Computed values

- Mo3SeS5, nanosheet: HSE06 (remark: doubtful) electron affinity 3.8 eV
- TiMoTe4, Bi substituting for Ti in a sheet, 25% Bi: optB86b-vdW density of states within about 0.4 eV of the Fermi level 0.611 states/eV per atom
- sulvanite-type copper tantalum selenide, neutral Cu-on-Ta antisite defect (Cu_Ta), 32-atom cell: LDA+U net spin moment of the cell 1.997 μB, largest spin moment on one atom 0.198 μB
- (11-20)-oriented PdAu surface (#166), 8.5 Å film: r2SCAN calculated band gap 0.0 eV
- SnGeO4 (#3): r2SCAN volume 15 Å³/atom
- ReAg2Cl6 (R-3), sheet, 1 layer: rev-vdW-DF2 ionization energy 6.4 eV
- (0001)-oriented ε-indium(III) sulfide surface, 11.9 Å film: PBEsol+D3(BJ) calculated band gap 0.8 eV; vs experiment: bulk In2S3 (β, I41/amd): band gap 2.1 eV (indirect)
- GaAl7As8 (#12), neutral Al vacancy (V_Al) (site 4 of 4), 32-atom cell, from the pure elements: SevenNet-0 (machine-learned potential) defect formation energy 0.5 eV
- Ag3CuI4 (#215): r2SCAN energy of formation -0.4 eV/atom
- 3C-silicon carbide (#216): HSE06@PBE calculated band gap 2.3 eV; vs experiment: band gap 2.4 eV (3C, 300 K)
- boron nitride (BN) (#187), nanosheet, 1 layer: optB88-vdW electron affinity 1.5 eV; vs experiment: BN (cubic, F-43m): electron affinity -0.3 eV
- (110)-oriented C1b MnPtSb surface, 8.7 Å film: PBEsol net moment 1.3 μB/atom
- shandite-type Co3InSnS2, neutral Co-on-In antisite defect (Co_In), 28-atom cell: PBEsol net spin moment of the cell 4.001 μB, largest spin moment on one atom 2.253 μB
- La3Pt3In2Ga (#38): rev-vdW-DF2 (remark: doubtful: it includes the strain energy of another functional's geometry) energy of formation -1.0 eV/atom
- low cristobalite (silicon dioxide): PBEsol calculated band gap 5.5 eV; vs experiment: SiO2 (phase not stated): band gap 9.0 eV (300 K)
- Ba2Ca2HfTi3O12 (#81): LDA hole mass (harmonic mean over directions) 1.200 m_e